DFT results

MoS2, free-standing 2D crystal, +1% uniaxial strain along a shortest lattice vector / RPBE / lowest q = 0 optical phonon frequency ν_opt (minus sign if imaginary): 269.7 cm^-1
trigonal SiGe (#164) / GFN1-xTB (tight binding) / lowest q = 0 optical phonon frequency ν_opt (minus sign if imaginary): 67.12 cm^-1
tetragonal TlInP2 (#123) / MACE-MPA-0 (machine-learned potential) / lowest q = 0 optical phonon frequency ν_opt (minus sign if imaginary): -114.5 cm^-1
Al2TaNbO8 (Cm) / DFT (PBEsol) / lowest q = 0 optical phonon frequency ν_opt (minus sign if imaginary): 106.5 cm^-1
NbP (I41md), at 7.5 GPa / DFT (PBEsol) / lowest q = 0 optical phonon frequency ν_opt (minus sign if imaginary): 190.1 cm^-1
GeC, free-standing 2D crystal, +1.6% uniaxial strain along a shortest lattice vector / PBE+D3 / lowest q = 0 optical phonon frequency ν_opt (minus sign if imaginary): 298.6 cm^-1
orthorhombic TaW (#65) / r2SCAN meta-GGA / lowest q = 0 optical phonon frequency ν_opt (minus sign if imaginary): 143.0 cm^-1
tetragonal KNa2AuO2 (#107) / r2SCAN meta-GGA / lowest q = 0 optical phonon frequency ν_opt (minus sign if imaginary): 97.30 cm^-1
hexagonal HgZnS2 (#186) / DFT (PBE) / lowest q = 0 optical phonon frequency ν_opt (minus sign if imaginary): 23.22 cm^-1
Zr2Si3C5 (R3m) / PET-MAD-S 1.6 (machine-learned potential) / lowest q = 0 optical phonon frequency ν_opt (minus sign if imaginary): 45.60 cm^-1
alpha-quartz SiO2 (#152), +1% biaxial strain in the (0001) plane / PET-OMat-S+D3(BJ) (machine-learned potential) / lowest q = 0 optical phonon frequency ν_opt (minus sign if imaginary): 124.6 cm^-1
hexagonal SrSnSe3 (#194) / PBE+D3(BJ) / lowest q = 0 optical phonon frequency ν_opt (minus sign if imaginary): -77.56 cm^-1
tetragonal perovskite KNbO3, -0.75% uniaxial strain along [110] / r2SCAN meta-GGA / lowest q = 0 optical phonon frequency ν_opt (minus sign if imaginary): -98.73 cm^-1 / relative permittivity εr (electronic contribution, averaged over directions): 5.038 / long-wavelength refractive index n∞ averaged over polarisation directions: 2.244; vs experiment: unstrained KNbO3 (Amm2): electronic permittivity = 4.69; unstrained KNbO3 (amorphous): refractive index = 2.119 (barrier layer amorphised by He ion implantation, waveguide mode profiling)
Hf2GeO6 (P-3m1) / DFT (PBEsol) / lowest q = 0 optical phonon frequency ν_opt (minus sign if imaginary): 55.07 cm^-1
hexagonal Na6CO (#187) / MACE-MPA-0 (machine-learned potential) / lowest q = 0 optical phonon frequency ν_opt (minus sign if imaginary): -91.80 cm^-1
InGaPAs (R3m), +0.75% uniaxial strain along [0001] / DFT (PBEsol) / lowest q = 0 optical phonon frequency ν_opt (minus sign if imaginary): 55.12 cm^-1
rhombohedral SnGe2Si7 (#160) / PET-OMat-S (machine-learned potential) / lowest q = 0 optical phonon frequency ν_opt (minus sign if imaginary): 49.85 cm^-1
ZnCdTe2 (P-4m2), +1.2% biaxial strain in the (001) plane / DFT-LDA / lowest q = 0 optical phonon frequency ν_opt (minus sign if imaginary): 45.56 cm^-1
monoclinic CaMgZn4As4 (#10), -1.2% biaxial strain in the (001) plane / PET-OMAD-S (machine-learned potential) / lowest q = 0 optical phonon frequency ν_opt (minus sign if imaginary): 61.52 cm^-1
trigonal W2Mo (#164), +3% biaxial strain in the (0001) plane, other dimensions held / PET-MAD-S 1.6 (machine-learned potential) / lowest q = 0 optical phonon frequency ν_opt (minus sign if imaginary): 147.5 cm^-1
tetragonal FePd3PtNi3 (#115) / PET-OMat-S (machine-learned potential) / lowest q = 0 optical phonon frequency ν_opt (minus sign if imaginary): 98.26 cm^-1
4H-SiC (P63mc), +2% uniaxial strain along [11-20] / RPBE+D3 / lowest q = 0 optical phonon frequency ν_opt (minus sign if imaginary): 189.7 cm^-1
CdBrI, free-standing 2D crystal, -0.8% biaxial strain in its plane / PET-OMat-S (machine-learned potential) / lowest q = 0 optical phonon frequency ν_opt (minus sign if imaginary): 55.90 cm^-1
cubic TaZn2 (#227), on the lattice of MgZn2 / DFT (PBEsol) / lowest q = 0 optical phonon frequency ν_opt (minus sign if imaginary): 65.05 cm^-1
HfNBr, free-standing 2D crystal / DFT (PBE) / lowest q = 0 optical phonon frequency ν_opt (minus sign if imaginary): 48.63 cm^-1
NbCo2Ni (P4/mmm) / DFT (PBE) / lowest q = 0 optical phonon frequency ν_opt (minus sign if imaginary): 115.7 cm^-1
orthorhombic Mn2OTe (#25) / PET-OMat-S (machine-learned potential) (remark: doubtful: it relaxed to a cell whose proportions differ from the given one's by over 8%) / lowest q = 0 optical phonon frequency ν_opt (minus sign if imaginary): 113.7 cm^-1
tetragonal InLiO (#123), +1% biaxial strain in the (001) plane / DFT (PBEsol) / lowest q = 0 optical phonon frequency ν_opt (minus sign if imaginary): 74.81 cm^-1
orthorhombic Ta3Si4As2 (#21) / PET-OMat-S (machine-learned potential) / lowest q = 0 optical phonon frequency ν_opt (minus sign if imaginary): 98.33 cm^-1
monoclinic MgZnW2O8 (#3), +1% biaxial strain in the (001) plane / DFT (PBE) / lowest q = 0 optical phonon frequency ν_opt (minus sign if imaginary): 82.82 cm^-1 / relative permittivity εr (electronic contribution, averaged over directions): 4.762 / long-wavelength refractive index n∞ averaged over polarisation directions: 2.182
rhombohedral Si3C (#160), -3% uniaxial strain along [0001] / PET-OMAD-S (machine-learned potential) / lowest q = 0 optical phonon frequency ν_opt (minus sign if imaginary): 135.3 cm^-1
trigonal W4Cr2CN (#164) / PET-OMat-S (machine-learned potential) / lowest q = 0 optical phonon frequency ν_opt (minus sign if imaginary): -93.92 cm^-1